Computed values

Task: estimate the r2SCAN+rVV10 result for the reaction AlEt3 → AlEt2* + Et* (AlEt3 = triethylaluminium) at a full inhibitor layer of butanethiol (bound by BuSH → C4H9S* + ½ H2; 5.9 per nm²) on bare molybdenum(110) (cell footprint 1.54 nm²) (remark: not checked against measurements; the inhibitors move aside, over an unknown barrier).
Answer: ΔE_rxn (separated reactants → adsorbed products) 1.93 eV

Task: estimate the rev-vdW-DF2 result for CCHC(C)O* → CHC* + CCO* on Ru(101̄1) (remark: not checked against measurements).
Answer: ΔE_rxn (species adsorbed separately) -0.35 eV